Simulation summary

- K₄InBr₄Cl (I4/m, #87): G0W0 from r2SCAN computed direct–fundamental quasiparticle gap difference (G₀W₀, electron–hole interaction neglected) 0.02 eV